BPSG dielectric containing three boron and two phosphorus atoms per 14 silicon atoms (represented by Si28B6P4O75), reaction P-O + H2S → P-SH + H-O of one molecule with one P-O bond, at a single typical bond 1.57 Å long, where the attacked phosphorus has 4 P–O bonds and the leaving oxygen has 1 O–P and 1 O–Si bonds 123° apart by rev-vdW-DF2 on r2SCAN+rVV10 geometries (remark: not checked against measurements; the glass is a bond-switching model) -> energy of the molecule beside the bond before it reacts (relative to the free gas and the empty glass) -0.28 eV
Bi_2 cluster on a 1T-PtSe2 monolayer, most stable configuration found, no reaction with the surface by rev-vdW-DF2 (remark: the same calculation in r2SCAN+rVV10 missed its lab check) -> binding energy per atom against isolated adatoms (positive if bound) 0.96 eV, energy to detach one atom as an isolated adatom 1.92 eV, binding energy per atom against free atoms (positive if bound) 1.82 eV
cubic Cu in Fm-3m, randomly distributed substitutional I on Cu sites, 5.8 defects per 100 lattice sites by GGA-PBEsol (remark: the lattice partly rebuilt itself on relaxing; a cell changed shape, which a film might not allow; not fully relaxed) -> root-mean-square displacement of the atoms from their lattice sites 0.50 Å, largest principal strain against the perfect crystal at equal volume (in any cell, uncertain by up to 2 points) 7.2 %
hydroxylated m-ZrO2(-111) at a bridging OH coverage of 4.5 nm⁻², Cl atom (bonded to Zr of the surface; accepting an H bond from O) of intact adsorbed Si(nPr)Cl3, adsorbate coverage of 0.75 per nm² by r2SCAN+rVV10 (remark: partly dissociated, with a bond stretched by over 18%; at best metastable, as a reacted form is lower; a bond of the surface opens) -> bond length Cl-Zr (to the surface) 2.67 Å, hydrogen-bond length from H to its acceptor (accepted from O) 2.54 Å, height above the adsorbate-free surface's top heavy atom 0.7 Å
GaF3(01-12) at its fivefold site, reaction Ga* + N2H4(g) → Ga(N2H4)* at a top Ga atom (originally bonded to 5 F), 2.01 nm² cell by RPBE//r2SCAN+rVV10 (remark: not checked against measurements) -> reaction energy of the ligand's uptake -1.59 eV
ferroelectric LiTaO3 in R3c, Co(Ta) by r2SCAN with HSE06 band edges (remark: less sure for a partly filled d or f shell; a charge may not be stable; the host's gap is unsure; this method missed its lab check) -> transition level above valence band (+1/0) 1.42 eV, transition level below conduction band (+1/0) 4.02 eV, transition level above valence band (0/-1) 1.61 eV, transition level below conduction band (0/-1) 3.83 eV
polar-face SiO2/4H-SiC interface model 3, O atom (bonded to 2 Si at 1.64 to 1.66 Å with an angle of 135°; 2.6 Å from the defect's centre; 1.7 Å into the amorphous SiO2 from the interface at the C face (000-1) of 4H-SiC) at an O vacancy (charge 0; 1.7 Å into the amorphous SiO2 from the interface at the C face (000-1) of 4H-SiC) in a stack by PBEsol ΔSCF on HSE06 geometries (remark: atoms' shifts narrowly missed their lab check; one small model of the interface) -> core-level O 1s binding-energy shift (relative to the same atom without the defect) -0.32 eV, initial-state part of the O 1s shift (relative to the same atom without the defect) -0.12 eV, final-state (screening) part of the O 1s shift (relative to the same atom without the defect) -0.20 eV
cubic HfC in Fm-3m, Rh(Hf) by optB86b-vdW on r2SCAN geometries (remark: not checked against measurements) -> solution energy (against bulk Rh and bulk Hf) 4.45 eV
gas-phase addition of H2S to WO2Cl2 to form WO(OH)(SH)Cl2 by transition-state theory with Eckart tunneling on ωB97M-V//ωB97X-D3(BJ) (remark: not checked against measurements; may be far slower at low pressure) -> log10 of the reaction probability per collision (100 °C, high-pressure limit) -14.0, log10 of the reaction probability per collision (200 °C, high-pressure limit) -12.1, log10 of the reaction probability per collision (300 °C, high-pressure limit) -10.8, log10 of the reaction probability per collision (400 °C, high-pressure limit) -9.9
tetragonal perovskite PbTiO3, Cd(Ti) by DD-RSH-CAM -> distance from the Cd atom to its nearest neighbour, O (charge 0) 2.14 Å, displacement of the Cd atom from the lattice site (charge 0) 0.15 Å, distance from the Cd atom to its nearest neighbour, O (charge -2) 2.13 Å, displacement of the Cd atom from the lattice site (charge -2) 0.19 Å
amorphous InGaZnO_x (In/Ga/Zn molar ratio 2/3/1), O atom (bonded to 2 Ga and 1 Zn; 3.35 Å from the defect) at interstitial H (charge -1; as H on metal; nearest metals Zn at 1.7 Å, Ga at 2.0 Å, In at 2.2 Å, In at 2.3 Å and Zn at 2.9 Å) by r2SCAN meta-GGA (remark: not checked against measurements; a learned potential made the glass; usually not the lowest form at this charge; without the cell's charged background, about 0.2 eV higher per unit of positive charge; with the core hole its sign may differ) -> initial-state O 1s binding-energy shift (relative to its element's mean in the defect-free film) 0.20 eV, initial-state O 1s binding-energy shift (relative to the same atom without the defect) 0.10 eV
wurtzite GaN in P63mc, F on N's site next to In on Ga's site, charge 0 by r2SCAN meta-GGA (remark: such values missed their lab check, which had only other elements) -> initial-state Ga 2p binding-energy shift from the perfect crystal (one atom 2.1 Å from the defect's centre) 0.25 eV, initial-state Ga 2p binding-energy shift from the perfect crystal (one atom 2.2 Å from the defect's centre) 0.67 eV, initial-state Ga 2p binding-energy shift from the perfect crystal (one atom 2.3 Å from the defect's centre) 0.57 eV, initial-state Ga 2p binding-energy shift from the perfect crystal (one atom 3.3 Å from the defect's centre) -0.05 eV, initial-state Ga 2p binding-energy shift from the perfect crystal (mean over 3 atoms 3.9 Å from the defect's centre) 0.06 eV
non-crystalline La2Si2O7, one H2O molecule, at one cell's bottleneck, in a ring of 2 La, 3 Si and 5 O atoms, centred 1.6 Å from the nearest atom of the undisturbed glass, closest contact H to O 1.39 Å, at the transition state by r2SCAN+rVV10 (remark: a learned potential made the glass; bonds of the glass change; for the intact gas, which may also react with the glass; a lower path may be missing) -> harmonic wavenumber of the guest with the glass held still (7th highest mode) 490 cm-1, harmonic wavenumber of the guest with the glass held still (8th highest mode) 470 cm-1
amorphous InGaZnO_x (In/Ga/Zn molar ratio 2/1/3), Zn atom (bonded to 4 O; to 5 O without the defect; 2.65 Å from the defect) at interstitial H (charge -1; as a hydroxyl; nearest metals Zn at 2.3 Å, In at 2.5 Å, Zn at 2.6 Å, In at 2.8 Å and In at 2.8 Å) by r2SCAN meta-GGA (remark: not checked against measurements; a learned potential made the glass; it may ionize in a larger cell; metals trap two of the electrons, and in HSE06 such forms are almost never as stable as charge +1; without the cell's charged background, about 0.2 eV higher per unit of positive charge; with the core hole its sign may differ) -> initial-state Zn 1s binding-energy shift (relative to its element's mean in the defect-free film) 0.17 eV, initial-state Zn 1s binding-energy shift (relative to the same atom without the defect) 0.45 eV
Cl_O in amorphous In-Zn oxide (In:Zn = 2:1), at the oxygen position bound to indium at 2.11, 2.14 and 2.16 Å and to zinc at 2.39 Å before defect formation by HSE06 hybrid DFT (remark: a learned potential made the glass; not checked against measurements; one site in one model) -> Fermi level, counted upwards from the conduction band minimum, at which the ion takes two electrons and parts into a neutral O vacancy and a distant ion (charge +1) 0.96 eV
reaction Pt(MeCp)(CH3)3* → Pt(MeCp)(CH3)2* + CH3* on Pt(111) by r2SCAN+rVV10//rev-vdW-DF2 (remark: the same calculation in rev-vdW-DF2 missed its lab check; only an estimate, as no saddle converged) -> activation barrier from the adsorbed reactant 0.66 eV, energy of the transition state relative to the gas-phase reactant -1.21 eV